Relaxed structures from a DFT study of the reaction H* + H* → H2(g) (recombinative desorption) at two bonded surface atoms (Ga-H and Sb-H) on otherwise clean GaAs(110)

They can include metastable forms and reference structures, such as a clean host or a free molecule. Learned potentials proposed many of the starting structures, and made any amorphous part.

A slab (As29Ga30H14Sb), relaxed in r2SCAN+rVV10 with the first 24 atoms held:
74
Lattice="11.9806 0 0 0 11.2954 0 0 0 25" pbc="T T F"
H 0 0.529 6.033
H 3.994 0.529 6.033
H 7.987 0.529 6.033
H 1.997 3.73 6
H 5.99 3.73 6
H 9.984 3.73 6
H 0 6.176 6.033
H 3.994 6.176 6.033
H 7.987 6.176 6.033
H 1.997 9.378 6
H 5.99 9.378 6
H 9.984 9.378 6
As 0 1.412 7.282
As 3.994 1.412 7.282
As 7.987 1.412 7.282
Ga 1.997 2.824 7.282
Ga 5.99 2.824 7.282
Ga 9.984 2.824 7.282
As 0 7.06 7.282
As 3.994 7.06 7.282
As 7.987 7.06 7.282
Ga 1.997 8.472 7.282
Ga 5.99 8.472 7.282
Ga 9.984 8.472 7.282
Ga 4.002 5.572 9.245
Ga 7.984 5.568 9.237
Ga 11.977 5.571 9.238
Ga 0.001 11.219 9.241
Ga 3.994 11.217 9.233
Ga 7.983 11.224 9.242
As 1.999 4.165 9.29
As 5.991 4.151 9.305
As 9.983 4.159 9.292
As 1.998 9.805 9.296
As 5.99 9.805 9.295
As 9.981 9.817 9.285
As 3.999 1.328 11.245
As 11.966 6.975 11.25
As 7.988 1.318 11.265
As 11.976 1.319 11.266
Ga 1.989 2.734 11.251
Ga 6.005 2.745 11.296
Ga 9.978 2.744 11.267
As 3.997 6.948 11.283
As 7.998 6.964 11.254
Ga 1.998 8.371 11.259
Ga 5.998 8.371 11.258
Ga 9.978 8.404 11.255
As 1.979 4.207 13.222
As 9.966 9.837 13.25
Ga 4.009 11.174 13.226
As 6.012 4.119 13.301
As 9.972 4.166 13.269
Ga 7.961 5.594 13.311
Ga 11.953 5.612 13.306
As 1.989 9.809 13.255
As 6.021 9.806 13.253
Ga 11.974 11.236 13.32
Ga 7.979 0.001 13.355
Ga 4.043 5.57 13.356
Ga 9.957 2.327 14.842
Ga 2.002 7.967 14.814
Ga 6 7.973 14.826
Ga 9.981 7.997 14.804
Ga 1.747 2.475 14.853
Sb 4.076 1.46 15.349
Ga 6.352 2.888 15.407
As 8.017 1.131 15.519
As 11.918 1.115 15.516
As 3.998 6.795 15.502
As 8 6.793 15.479
As 11.974 6.798 15.472
H 3.819 0.329 16.594
H 6.289 3.86 16.613
